{"compound": "AuPd₆Zn", "space_group": "P4/mmm", "method": "r2SCAN", "formation energy [eV per atom]": -0.20}
{"compound": "AgLiS₄Tl₂", "space_group": "I-4", "method": "r2SCAN+rVV10", "formation energy [eV per atom]": -0.48}
{"compound": "BiPd₂SbSc₂", "space_group": "Pm", "method": "r2SCAN", "formation energy [eV per atom]": -1.02}
{"compound": "O₇RuTl₃", "space_group": "Pbam", "method": "r2SCAN", "formation energy [eV per atom]": -0.89}
{"compound": "V2Fe2Co", "space_group": "Cmc21", "method": "r2SCAN", "formation energy [eV per atom]": 0.06}
{"compound": "AuTe₂Zn", "space_group": "I-42d", "method": "r2SCAN+rVV10", "formation energy [eV per atom]": -0.17}
{"compound": "Mg₂PSe", "space_group": "R3m", "method": "r2SCAN", "formation energy [eV per atom]": -1.00}
{"compound": "S₄TaTi", "space_group": "C2/m", "method": "r2SCAN+rVV10", "formation energy [eV per atom]": -1.37}
{"compound": "Nb", "space_group": "Cccm", "method": "r2SCAN", "formation energy [eV per atom]": 0.15}
{"compound": "C₂Sb₃Y₇", "space_group": "Cmmm", "method": "r2SCAN", "formation energy [eV per atom]": -0.83}
{"compound": "C₈H₁₈N₄O₅", "space_group": "C2", "method": "r2SCAN+rVV10", "formation energy [eV per atom]": -0.35}
{"compound": "CSSc₄Te₂", "space_group": "P2/m", "method": "r2SCAN", "formation energy [eV per atom]": -1.39}
{"compound": "FrMnF₄·2H₂O", "space_group": "C2/c", "method": "r2SCAN+U", "formation energy [eV per atom]": -2.02}
{"compound": "ClHoS", "space_group": "Pmmn", "method": "r2SCAN+rVV10", "formation energy [eV per atom]": -2.55}
{"compound": "Ag₃Ba₂CaSn₄", "space_group": "P-4m2", "method": "r2SCAN", "formation energy [eV per atom]": -0.46}
{"compound": "CaYPdAu", "space_group": "F-43m", "method": "r2SCAN", "formation energy [eV per atom]": -0.82}